First-principles data

Calculations on tetragonal PdSrLiP2 (space group I-4m2, #119) with DFT-r2SCAN yield a plasma frequency of 4.17 eV, a √⟨v_F²⟩ of 7.15 ×10⁵ m/s, a ρ0λ product of 20.2 ×10⁻¹⁶ Ω m², a smallest principal plasma frequency of 4.09 eV, a maximum Drude plasma frequency of 4.33 eV and a ρ × λ (best axis) of 18.6 ×10⁻¹⁶ Ω m².

Calculations on Mn2IBrCl2 (space group R3m) with r2SCAN+U+rVV10 yield an E_hull of 35 meV per atom, a mass per unit volume of 4.04 g/cm³ and an E_form (SOC) of -1.303 eV per atom.